Relaxed structures from a DFT study of a Si vacancy near the interface of Al2O3 on Si(001)

They can include metastable forms and reference structures, such as a clean host or a free molecule. Learned potentials proposed many of the starting structures, and made any amorphous part.

A periodic cell (Al54H4O93Si103, charge -1, net moment 1 μB), relaxed in r2SCAN:
254
Lattice="10.8885 0 0 0 10.8885 0 0.0498 0.3116 31.9149" pbc="T T T"
O 1.496 4.249 0
O 4.084 7.08 0.084
Si 8.385 2.566 0.547
Si 0.269 5.28 0.52
Si 5.146 5.901 0.521
Si 6.038 10.421 0.489
Si 7.777 8.753 0.619
Si 10.725 0.422 0.682
Si 2.602 3.183 0.667
Si 3.081 8.242 0.678
Si 6.91 1.314 1.845
Si 1.432 6.946 1.787
Si 6.858 6.95 1.816
Si 1.48 1.536 1.935
Si 9.614 4.136 1.871
Si 9.539 9.671 1.873
Si 4.151 4.318 1.968
Si 4.35 9.653 1.983
Si 5.571 2.822 3.146
Si 2.896 0.14 3.22
Si 8.264 5.573 3.151
Si 0.093 8.296 3.161
Si 8.267 0.117 3.342
Si 0.068 2.834 3.317
Si 2.763 5.645 3.294
Si 5.595 8.244 3.352
Si 6.927 4.191 4.538
Si 1.485 9.647 4.543
Si 4.228 1.509 4.588
Si 1.454 4.226 4.631
Si 9.629 6.932 4.55
Si 9.639 1.469 4.679
Si 4.174 6.928 4.663
Si 6.946 9.612 4.686
Si 2.856 2.856 5.947
Si 5.567 5.533 5.943
Si 0.15 0.095 5.964
Si 5.572 0.127 5.979
Si 8.274 2.864 5.976
Si 0.098 5.59 5.964
Si 2.825 8.309 5.975
Si 8.32 8.262 5.995
Si 1.517 1.472 7.308
Si 6.943 1.479 7.35
Si 4.226 4.186 7.325
Si 9.654 4.214 7.336
Si 1.484 6.929 7.341
Si 6.936 6.894 7.317
Si 4.206 9.646 7.335
Si 9.686 9.629 7.338
Si 2.866 0.123 8.69
Si 8.338 0.115 8.7
Si 0.158 2.834 8.667
Si 5.581 2.84 8.7
Si 2.869 5.547 8.682
Si 8.298 5.565 8.696
Si 0.14 8.288 8.711
Si 5.581 8.262 8.68
Si 6.959 9.625 10.038
Si 4.23 1.47 10.055
Si 9.721 1.479 10.069
Si 1.522 4.173 10.054
Si 6.968 4.188 10.053
Si 4.245 6.879 10.06
Si 9.664 6.925 10.057
Si 1.502 9.659 10.051
Si 5.635 0.137 11.389
Si 2.871 2.794 11.44
Si 8.37 2.865 11.405
Si 0.146 5.548 11.382
Si 5.621 5.508 11.444
Si 2.854 8.263 11.355
Si 8.309 8.276 11.431
Si 0.195 0.131 11.471
Si 1.516 6.887 12.722
Si 4.239 9.628 12.654
Si 7.047 1.486 12.752
Si 4.284 4.089 12.792
Si 9.733 4.204 12.804
Si 6.997 6.868 12.809
Si 9.672 9.658 12.783
Si 1.545 1.482 12.907
Si 2.855 5.457 14.02
Si 5.591 8.312 14.013
Si 0.11 8.234 14.076
Si 8.358 0.155 14.187
Si 5.67 2.717 14.204
Si 0.188 2.923 14.249
Si 8.389 5.538 14.22
Si 2.978 10.914 14.165
Si 4.192 6.902 15.255
Si 4.886 0.759 15.4
Si 1.487 9.579 15.387
Si 6.72 9.847 15.407
Si 9.672 1.571 15.633
Si 1.774 4.085 15.567
Si 6.99 4.16 15.578
Si 9.637 7.04 15.615
Si 0.527 5.74 16.62
Si 5.784 5.887 16.607
Si 2.71 8.048 16.649
Si 0.364 0.224 16.719
Si 7.897 8.287 16.937
Si 8.108 2.715 17.141
O 6.87 7.019 17.156
O 1.613 6.903 17.376
O 1.524 1.092 17.495
Si 5.164 1.604 17.587
O 6.909 1.562 17.67
H 10.412 10.325 17.659
H 5.096 5.348 17.791
O 3.601 8.711 17.801
O 0.136 5.132 18.115
O 8.397 8.877 18.344
O 8.552 3.312 18.577
O 5.096 0.652 18.963
Al 1.499 0.789 19.207
Al 1.218 6.351 19.229
Al 0.485 3.909 19.38
O 1.426 9.991 19.38
Al 6.992 0.892 19.491
Al 3.76 8.332 19.462
O 8.766 0.608 19.648
O 0.332 2.165 19.634
O 2.107 4.702 19.619
O 5.452 7.669 19.625
O 5.072 4.871 19.831
O 7.821 5.538 19.886
O 10.706 7.299 19.934
Al 8.616 9.587 19.95
O 2.301 7.526 20.019
Al 6.169 6.137 20.081
Al 7.764 3.735 20.198
O 6.592 2.381 20.339
Al 0.816 8.777 20.431
O 6.903 10.19 20.39
Al 4.28 0.304 20.525
O 2.725 1.152 20.469
O 10.536 4.914 20.543
Al 9.844 1.575 20.641
Al 3.602 4.519 20.57
Al 9.268 6.378 20.643
O 4.256 9.476 20.711
O 10.117 9.627 20.873
Al 6.003 8.747 20.976
O 8.094 8.044 21.054
O 9.062 3.046 21.297
O 3.962 3.101 21.611
O 6.071 6.621 21.821
O 5.178 0.806 21.951
Al 2.515 2.093 21.967
O 3.295 5.593 22.031
O 10.628 0.943 22.07
Al 5.751 2.574 22.057
O 1.321 3.425 22.128
O 6.882 4.067 22.093
Al 10.417 4.403 22.247
O 1.333 9.237 22.182
O 8.988 5.673 22.333
Al 10.577 10.042 22.55
O 6.129 9.166 22.738
Al 4.611 6.483 22.759
Al 8.215 8.39 22.828
Al 6.626 10.947 22.879
O 7.313 1.675 22.972
Al 8.257 3.12 23.047
Al 2.086 4.763 22.997
Al 7.194 5.592 23.103
O 0.623 5.676 23.108
O 9.973 8.331 23.249
O 8.3 10.183 23.225
O 3.942 7.957 23.333
O 2.019 1.167 23.374
Al 2.405 8.775 23.444
O 10.018 3.141 23.59
Al 0.227 1.699 23.702
O 5.22 2.772 23.944
O 5.41 5.585 24.013
Al 10.857 7.036 24.029
O 7.591 7.182 23.968
Al 4.963 9.22 24.26
O 10.621 10.857 24.287
O 2.875 4.093 24.4
O 7.878 4.354 24.37
O 5.749 10.852 24.523
O 1.445 7.875 24.641
O 3.204 9.919 24.572
Al 4.647 4.22 24.691
Al 8.997 10.477 24.838
Al 2.179 0.501 25.092
Al 5.074 1.458 25.063
O 10.195 6.187 25.419
O 0.971 2.006 25.467
Al 8.812 5.081 25.628
Al 7.328 7.693 25.64
O 3.446 1.63 25.718
O 5.652 8.332 25.678
O 8.477 9.056 25.742
Al 2.251 3.181 25.891
O 8.512 0.63 26.194
Al 1.924 8.413 26.284
O 1.446 10.208 26.415
O 4.403 4.349 26.475
O 1.796 4.945 26.537
O 7.668 6.133 26.47
O 5.854 2.056 26.552
O 9.82 4.241 26.849
O 3.415 7.456 26.8
Al 0.227 5.737 26.956
Al 3.333 5.714 27.087
Al 7.314 1.39 27.183
O 0.738 7.514 27.246
Al 5.149 8.131 27.449
Al 8.181 9.759 27.399
Al 4.675 2.867 27.659
Al 0.385 10.881 27.701
O 2.682 2.916 27.767
O 7.199 8.309 27.756
Al 9.639 2.977 28.017
O 9.912 9.736 27.961
O 7.929 2.648 28.203
Al 7.572 6.603 28.2
O 7.005 10.907 28.22
O 5.603 6.544 28.269
O 10.58 1.514 28.352
O 4.63 9.434 28.42
Al 10.584 8.147 28.534
O 9.392 6.892 28.576
O 0.488 5.217 28.71
O 4.392 1.356 28.766
O 5.559 3.774 28.943
O 3.273 5.287 28.873
O 1.769 10.93 28.905
Al 2.664 1.539 28.951
Al 1.873 4.191 28.956
Al 5.42 10.765 29.134
O 7.923 5.218 29.306
Al 4.967 5.395 29.42
Al 7.235 3.636 29.548
Al 9.777 5.4 29.644
O 9.887 3.508 29.703
O 1.618 2.667 29.929
O 0.527 8.579 29.928
Al 10.819 2.052 30.192
Al 1.407 9.931 30.363
O 5.715 10.94 30.843
O 0.41 0.411 31.03
O 5.543 5.521 31.021
H 8.245 8.698 31.145
O 7.535 3.152 31.163
O 10.294 6.001 31.183
O 2.664 9.591 31.449
H 3.467 2.889 31.491
O 9.797 1.959 31.877

A periodic cell (Al54H4O93Si103), relaxed in HSE06:
254
Lattice="10.8885 0 0 0 10.8885 0 0.0498 0.3116 31.9149" pbc="T T T"
O 1.46 4.209 0.057
O 4.047 7.047 0.117
Si 5.12 5.879 0.54
Si 6.014 10.403 0.502
Si 8.372 2.551 0.557
Si 0.247 5.258 0.552
Si 10.707 0.425 0.699
Si 2.566 3.154 0.726
Si 3.05 8.208 0.711
Si 7.744 8.736 0.658
Si 1.403 6.92 1.825
Si 6.82 6.935 1.849
Si 6.889 1.297 1.854
Si 9.579 4.122 1.896
Si 9.513 9.664 1.892
Si 1.441 1.519 1.992
Si 4.129 4.298 1.996
Si 4.32 9.636 1.996
Si 2.864 0.113 3.249
Si 5.544 2.796 3.167
Si 8.224 5.554 3.178
Si 0.058 8.278 3.184
Si 2.736 5.62 3.326
Si 8.236 0.1 3.36
Si 0.024 2.82 3.354
Si 5.557 8.229 3.376
Si 4.196 1.486 4.612
Si 6.891 4.168 4.562
Si 9.591 6.914 4.572
Si 1.45 9.623 4.568
Si 9.597 1.449 4.711
Si 1.419 4.206 4.662
Si 4.139 6.911 4.691
Si 6.912 9.595 4.707
Si 0.112 0.07 5.987
Si 5.535 0.104 6.003
Si 2.819 2.829 5.973
Si 8.23 2.842 6.004
Si 5.529 5.509 5.965
Si 0.058 5.572 5.988
Si 8.28 8.24 6.017
Si 2.784 8.287 6.001
Si 1.478 1.443 7.333
Si 4.185 4.164 7.347
Si 6.897 6.869 7.338
Si 6.899 1.458 7.376
Si 9.612 4.192 7.357
Si 1.443 6.909 7.364
Si 4.166 9.623 7.359
Si 9.647 9.604 7.362
Si 2.825 0.094 8.719
Si 8.297 0.094 8.717
Si 0.114 2.808 8.682
Si 5.532 2.815 8.727
Si 2.826 5.523 8.699
Si 8.253 5.536 8.721
Si 5.537 8.234 8.698
Si 0.095 8.258 8.738
Si 6.916 9.602 10.044
Si 4.181 1.447 10.086
Si 9.676 1.459 10.088
Si 1.478 4.147 10.063
Si 6.917 4.161 10.08
Si 4.2 6.851 10.081
Si 9.623 6.886 10.083
Si 1.454 9.632 10.078
Si 8.316 2.835 11.43
Si 0.1 5.493 11.407
Si 2.804 8.226 11.377
Si 8.264 8.253 11.431
Si 5.597 10.997 11.403
Si 0.15 0.117 11.49
Si 2.811 2.777 11.463
Si 5.564 5.477 11.471
Si 1.473 6.831 12.737
Si 4.19 9.607 12.655
Si 7.006 1.447 12.782
Si 4.226 4.054 12.828
Si 9.684 4.15 12.842
Si 6.954 6.849 12.806
Si 9.621 9.637 12.778
Si 1.484 1.476 12.939
Si 0.067 8.21 14.045
Si 5.545 8.29 14.002
Si 2.79 5.407 14.073
Si 5.623 2.679 14.226
Si 8.355 5.536 14.212
Si 2.962 10.929 14.156
Si 8.318 10.996 14.217
Si 0.09 2.852 14.333
Si 4.159 6.886 15.248
Si 1.452 9.586 15.31
Si 6.646 9.829 15.409
Si 4.854 0.728 15.463
Si 6.948 4.156 15.537
Si 1.652 4.069 15.633
Si 9.557 7.085 15.597
Si 9.578 1.468 15.77
Si 0.441 5.813 16.573
Si 5.745 5.861 16.581
Si 2.707 8.111 16.584
Si 0.157 10.777 16.818
Si 7.809 8.284 16.949
Si 7.915 2.704 17.157
O 6.833 6.978 17.151
O 1.584 6.983 17.312
H 10.146 9.746 17.388
Si 4.852 1.354 17.714
O 6.586 1.735 17.755
H 5.06 5.3 17.76
O 3.53 8.808 17.786
O 1.217 0.285 17.992
O 0.076 5.308 18.124
O 3.507 2.129 18.203
O 8.272 8.861 18.383
O 8.445 3.283 18.571
Al 2.006 1.473 18.903
O 5.156 0.387 19.046
Al 1.237 6.506 19.087
Al 0.478 4.115 19.364
Al 3.868 8.37 19.403
Al 6.956 0.886 19.52
O 0.51 2.378 19.494
O 5.523 7.711 19.539
O 8.775 0.616 19.579
O 2.089 4.922 19.613
O 5.042 4.916 19.817
O 7.803 5.525 19.899
O 2.216 7.822 19.883
Al 8.64 9.605 19.941
Al 6.168 6.151 20.027
O 10.716 7.241 20.011
Al 7.724 3.707 20.208
O 6.532 2.359 20.371
O 2.652 0.927 20.505
Al 9.95 1.623 20.483
Al 3.581 4.538 20.543
Al 4.286 0.209 20.605
O 10.453 4.901 20.578
O 6.977 10.215 20.562
Al 9.232 6.339 20.68
Al 0.762 8.577 20.672
O 10.272 9.685 20.722
O 4.29 9.378 20.785
Al 6.072 8.67 21.027
O 8.181 8.05 21.065
O 9.046 2.982 21.235
O 3.897 3.059 21.513
O 6.045 6.733 21.75
Al 2.475 2.036 21.923
O 5.149 0.786 21.995
O 10.693 0.988 21.958
O 3.306 5.613 22.01
Al 5.73 2.558 22.062
O 1.329 3.423 22.118
O 6.881 4.072 22.073
O 1.36 9.263 22.201
Al 10.428 4.414 22.271
O 8.977 5.651 22.365
Al 10.54 10.128 22.511
Al 4.622 6.515 22.738
O 6.214 9.136 22.787
Al 6.672 10.927 22.802
Al 8.238 8.385 22.854
O 7.306 1.669 22.963
Al 8.266 3.1 22.997
Al 2.106 4.761 22.978
Al 7.221 5.565 23.137
O 0.647 5.69 23.091
O 8.407 10.202 23.131
O 10.027 8.321 23.162
O 3.957 7.978 23.345
O 2.028 1.145 23.355
O 10.021 3.135 23.545
Al 2.434 8.811 23.487
Al 0.263 1.728 23.659
O 5.207 2.788 23.9
O 5.441 5.577 23.945
Al 10.876 7.044 24.032
O 7.623 7.162 23.979
O 10.611 10.916 24.224
Al 5.005 9.236 24.275
O 2.898 4.129 24.385
O 7.896 4.319 24.363
O 5.801 10.86 24.496
O 1.451 7.904 24.645
O 3.239 9.949 24.584
Al 4.666 4.236 24.673
Al 8.995 10.531 24.8
Al 5.109 1.465 25.027
Al 2.201 0.532 25.094
O 1.009 2.039 25.418
O 10.211 6.176 25.404
Al 8.827 5.063 25.621
O 3.48 1.655 25.684
Al 7.35 7.697 25.663
O 5.663 8.319 25.671
O 8.478 9.089 25.658
Al 2.287 3.2 25.878
O 8.508 0.639 26.175
Al 1.93 8.424 26.302
O 4.418 4.369 26.45
O 1.455 10.229 26.41
O 5.875 2.078 26.52
O 1.808 4.944 26.535
O 7.684 6.113 26.456
O 9.837 4.231 26.84
O 3.422 7.461 26.798
Al 0.232 5.731 26.96
Al 3.339 5.719 27.082
Al 7.32 1.402 27.179
O 0.742 7.512 27.236
Al 8.196 9.783 27.34
Al 5.162 8.127 27.44
Al 4.698 2.874 27.646
O 2.717 2.918 27.747
O 7.252 8.297 27.669
Al 0.404 10.873 27.729
O 9.916 9.734 27.903
Al 9.656 2.977 28.026
O 7.945 2.648 28.202
Al 7.596 6.592 28.186
O 7.019 10.903 28.195
O 5.639 6.563 28.279
O 10.598 1.513 28.353
O 4.672 9.433 28.408
Al 10.575 8.155 28.511
O 9.41 6.878 28.562
O 4.419 1.36 28.75
O 0.504 5.212 28.703
Al 2.692 1.548 28.946
O 5.581 3.787 28.925
Al 1.895 4.193 28.93
O 3.296 5.29 28.854
O 1.794 10.941 28.918
Al 5.444 10.764 29.137
O 7.944 5.217 29.301
Al 4.988 5.404 29.419
Al 7.252 3.638 29.552
O 9.905 3.507 29.704
Al 9.796 5.396 29.653
O 1.641 2.681 29.905
O 0.503 8.638 29.886
Al 10.845 2.062 30.205
Al 1.409 9.947 30.382
O 5.718 10.923 30.847
O 5.524 5.52 31.032
O 0.431 0.435 31.052
O 7.541 3.151 31.164
O 10.311 5.989 31.19
H 8.216 8.671 31.189
O 2.63 9.546 31.475
H 3.41 2.832 31.551
O 9.792 1.959 31.885

A periodic cell (Al54H4O93Si103, charge -1, net moment 1 μB), relaxed in HSE06:
254
Lattice="10.8885 0 0 0 10.8885 0 0.0498 0.3116 31.9149" pbc="T T T"
O 1.432 4.204 0.078
O 4.021 7.064 0.118
Si 8.363 2.566 0.539
Si 0.232 5.266 0.546
Si 5.103 5.903 0.538
Si 6.01 10.403 0.505
Si 7.733 8.734 0.642
Si 10.69 0.442 0.667
Si 2.552 3.15 0.703
Si 3.038 8.223 0.738
Si 6.88 1.304 1.836
Si 1.387 6.92 1.82
Si 6.806 6.942 1.838
Si 9.559 4.132 1.881
Si 9.503 9.67 1.86
Si 1.43 1.513 1.963
Si 4.114 4.298 1.968
Si 4.323 9.639 2.006
Si 5.52 2.795 3.139
Si 2.843 0.11 3.225
Si 8.2 5.552 3.159
Si 0.033 8.279 3.162
Si 8.22 0.093 3.333
Si 0.008 2.814 3.317
Si 2.717 5.608 3.304
Si 5.552 8.225 3.37
Si 6.864 4.163 4.531
Si 9.565 6.91 4.546
Si 1.429 9.62 4.537
Si 4.165 1.486 4.581
Si 1.396 4.192 4.63
Si 9.582 1.445 4.669
Si 4.121 6.902 4.659
Si 6.902 9.59 4.689
Si 0.087 0.066 5.946
Si 2.783 2.814 5.949
Si 5.503 5.501 5.933
Si 0.03 5.555 5.945
Si 5.502 0.097 5.956
Si 8.207 2.829 5.953
Si 8.257 8.226 5.999
Si 2.761 8.275 5.957
Si 1.436 1.427 7.311
Si 6.871 1.445 7.311
Si 4.153 4.157 7.303
Si 9.578 4.175 7.309
Si 1.418 6.893 7.305
Si 6.865 6.853 7.315
Si 4.137 9.613 7.31
Si 9.63 9.6 7.317
Si 2.791 5.516 8.647
Si 0.049 2.785 8.651
Si 5.512 2.802 8.651
Si 8.228 5.51 8.682
Si 0.081 8.243 8.671
Si 5.497 8.229 8.659
Si 2.786 10.95 8.675
Si 8.249 10.959 8.651
Si 4.17 1.426 9.986
Si 9.587 1.422 10.044
Si 1.424 4.144 9.991
Si 6.882 4.129 10.029
Si 4.155 6.848 10.034
Si 9.6 6.892 10.008
Si 1.433 9.576 10.043
Si 6.894 9.581 10.001
Si 2.788 2.759 11.316
Si 0.063 5.518 11.335
Si 5.561 10.983 11.325
Si 8.209 2.767 11.416
Si 5.549 5.491 11.387
Si 2.783 8.194 11.39
Si 8.242 8.216 11.387
Si 0.052 10.921 11.39
Si 4.21 9.597 12.611
Si 1.458 1.391 12.686
Si 4.195 4.055 12.662
Si 9.581 4.194 12.697
Si 6.864 1.398 12.812
Si 1.399 6.819 12.757
Si 6.931 6.831 12.775
Si 9.561 9.581 12.781
Si 0.072 2.813 13.949
Si 2.846 5.392 13.978
Si 5.615 8.338 13.992
Si 2.895 10.932 13.987
Si 10.88 8.164 14.128
Si 5.4 2.683 14.159
Si 8.268 5.454 14.211
Si 8.186 10.894 14.206
Si 4.173 6.933 15.141
Si 9.71 1.42 15.348
Si 1.522 9.524 15.258
Si 1.53 4.001 15.358
Si 6.801 4.049 15.487
Si 4.284 1.106 15.563
Si 6.663 9.71 15.607
Si 9.582 6.848 15.674
Si 0.615 0.411 16.373
Si 5.682 5.827 16.462
Si 2.334 2.06 16.557
O 9.118 2.3 16.602
Si 2.716 8.028 16.56
Si 0.554 5.669 16.701
Si 7.916 8.145 16.962
O 1.606 6.893 17.064
Si 7.691 2.75 17.271
O 6.795 6.834 17.375
O 6.867 1.431 17.738
H 4.934 5.368 17.674
O 3.557 8.604 17.786
H 0.157 11.044 17.777
O 2.222 2.254 18.242
O 0.477 4.971 18.191
O 8.454 8.794 18.368
O 7.955 3.627 18.572
Al 6.297 6.28 19.127
Al 1.146 3.565 19.247
Al 1.762 0.821 19.372
Al 6.945 1.038 19.43
O 1.707 9.987 19.367
Al 3.645 8.33 19.48
O 2.568 4.647 19.581
O 5.368 7.678 19.56
Al 1.119 6.027 19.681
O 0.403 1.974 19.779
O 5.545 4.833 19.787
O 7.855 5.869 19.804
O 8.62 0.556 19.895
Al 8.835 9.663 19.856
O 2.199 7.429 19.985
O 10.645 7.238 20.063
O 6.097 10.495 20.055
Al 7.343 3.979 20.212
Al 0.932 8.755 20.383
O 6.459 2.352 20.453
O 3.105 1.017 20.556
Al 4.005 4.546 20.552
O 0.339 4.653 20.557
Al 9.801 1.672 20.711
Al 9.018 6.827 20.653
O 10.318 9.711 20.763
Al 4.555 10.903 20.848
O 8.026 8.449 21.035
O 4.147 9.215 20.965
O 8.989 3.221 21.136
Al 5.965 8.554 21.055
O 4.194 3.182 21.655
O 6.13 6.88 21.886
O 3.449 5.611 21.976
Al 2.992 1.941 22.093
O 6.892 4.188 22.08
Al 10.371 4.631 22.06
O 1.41 9.182 22.145
O 10.525 0.993 22.177
Al 5.836 2.593 22.182
O 9.036 5.867 22.157
O 5.081 0.847 22.308
O 1.661 3.159 22.352
Al 10.733 10.075 22.551
Al 4.683 6.559 22.768
O 6.248 9.326 22.756
Al 8.34 3.246 22.931
Al 2.192 4.743 22.91
Al 8.154 8.616 22.924
O 7.359 1.797 22.998
O 0.722 5.718 22.976
Al 7.204 5.739 23.071
O 9.962 8.381 23.125
Al 6.682 11.066 23.152
O 2.142 0.946 23.274
O 10.119 3.36 23.336
Al 0.533 2.061 23.373
O 4.014 7.997 23.424
O 8.361 10.342 23.418
Al 2.454 8.783 23.454
Al 10.893 7.074 23.919
O 5.501 5.637 23.997
O 7.677 7.282 23.991
O 5.263 2.814 24.053
O 7.995 4.482 24.259
O 10.916 10.654 24.335
O 2.961 4.264 24.429
Al 4.962 9.251 24.378
O 1.452 7.879 24.601
Al 4.726 4.308 24.727
O 3.159 9.83 24.743
O 5.747 10.874 24.701
Al 9.268 10.486 24.935
Al 1.958 0.454 25.017
Al 4.978 1.478 25.136
O 0.969 2.166 25.195
O 10.279 6.203 25.334
O 3.327 1.608 25.643
Al 8.88 5.139 25.581
Al 7.423 7.752 25.689
O 5.729 8.347 25.71
Al 2.295 3.192 25.803
O 8.62 9.073 25.793
O 8.607 0.643 26.235
Al 1.98 8.493 26.223
O 4.491 4.413 26.5
O 7.747 6.165 26.464
O 1.423 10.261 26.505
O 5.824 2.045 26.598
O 1.842 4.922 26.617
O 9.862 4.274 26.802
O 3.458 7.491 26.784
Al 0.271 5.788 26.912
Al 3.391 5.757 27.075
Al 7.337 1.401 27.158
O 0.782 7.554 27.197
Al 8.242 9.798 27.428
Al 5.196 8.158 27.464
O 2.759 2.911 27.711
Al 4.719 2.925 27.707
O 7.255 8.338 27.738
Al 0.419 10.881 27.82
Al 9.666 3.013 27.979
O 9.938 9.765 28.048
O 7.954 2.687 28.15
Al 7.623 6.633 28.197
O 7.046 10.938 28.228
O 10.631 1.564 28.333
O 5.66 6.584 28.286
O 4.683 9.469 28.418
Al 10.649 8.16 28.518
O 9.429 6.936 28.585
O 0.493 5.266 28.68
O 4.434 1.406 28.818
Al 1.897 4.236 28.782
O 3.32 5.31 28.846
Al 2.707 1.593 28.956
O 5.614 3.82 28.964
O 1.824 10.985 28.976
Al 5.454 10.801 29.142
O 7.965 5.253 29.298
Al 5.003 5.432 29.424
Al 7.298 3.662 29.529
Al 9.812 5.435 29.631
O 9.887 3.537 29.673
O 1.637 2.758 29.852
O 0.62 8.61 29.887
Al 10.86 2.117 30.171
Al 1.437 9.969 30.402
O 5.717 10.923 30.858
O 0.411 0.46 31.024
O 5.534 5.562 31.036
O 7.537 3.164 31.148
O 10.303 6.004 31.188
H 8.192 8.666 31.172
H 3.386 2.827 31.523
O 2.616 9.613 31.554
O 9.788 1.989 31.871
